* MoP [P-6m2], free-standing 0.8 nm thick (0001) film, 5 atomic layers, both faces Mo-terminated, with 5.5 F atoms/nm² adsorbed in an ordered layer on the top face, 300 K, current along [11-20]: PBEsol + non-self-consistent spin-orbit coupling on rescaled r2SCAN geometries (remark: not checked against measurements; for the clean film: functionals differ widely on its moments) ratio to the clean film's ballistic conductance (along the same crystal direction) 0.673